formula & system & theory & remark & result \\
\hline
α-AlF$_{3}$(01$\bar{1}$2), 5c site & ligand transfer F* + SiBr4 → Br* + SiFBr3, which hands Br to a top Al atom (originally bonded to 5 F), 1.92 nm² surface cell & RPBE//r2SCAN+rVV10 & r2SCAN+rVV10 missed its lab check on barriers; a more strongly bound state lies off this path; the ligand ends on another atom & overall activation barrier including product desorption (maximum energy increase from any state to a subsequent one) 1.24 eV \\
amorphous Ta2O5 with 4.7 OH per nm² & reaction O-H* + O-Hf(NMe2)3* → (O)2Hf(NMe2)2* + HNMe2 (later ligand exchange; following O-H* + Hf(NMe2)4 → O-Hf(NMe2)3* + HNMe2; the grafted Hf is bonded to one O and one OH of the surface), 1.27 nm² cell & r2SCAN+rVV10 & this method missed its lab check on barriers; one patch of a glass that a learned potential made; the path ends above the lowest product, and the step's own rise may be far lower; the starting surface has a lower form & effective energy barrier including the desorption step (largest climb from any state to any later state) 1.82 eV \\
dimerized Si$_{0.5}$Ge$_{0.5}$(100)-(2×1) with all dimer atoms singly capped by hydrogen & etch step (*Ge)2(*SiH)Ge• + F2(g) → (*Ge)2(*SiH)GeF + F(g) (the dangling bond taking F from F2), 1.22 nm² surface cell & RPBE//r2SCAN+rVV10 & r2SCAN+rVV10 missed its lab check on barriers; no saddle was found; one random arrangement of the alloy; other bonds change too; semilocal DFT tends to lower or remove radicals' barriers & overall E$_{a}$ (max. rise from any state to a later one, incl. desorption) 3.45 eV \\
S penetration into Rh(100) & 1.7 S/nm², surface → subsurface (2.15–4.3 Å), most stable sites & BEEF-vdW on rescaled rev-vdW-DF2 geometries & not checked against measurements; the saddle leads to a state with a displaced host atom & overall barrier height excluding zero-point energy 4.45 eV \\